First-principles data

| Formula | System | Theory | Remark | r(C···H) of the scissile bond in the transition structure [Å] | abs(ν_imag) at the TS, rigid slab [cm-1] | Total net Bader charge of the adsorbed species in the TS geometry [e] | ΔE_ZPE‡ for the forward reaction [eV] |
|---|---|---|---|---|---|---|---|
| CH3OH* dissociation to CH2OH* and H* on the Mo(321) surface at a Cp precoverage of 2.4 nm⁻² | surface cell area 1.67 nm² | rev-vdW-DF2 | the layer has a lower arrangement that the search missed | 1.46 | 1047 | -0.46 | -0.18 |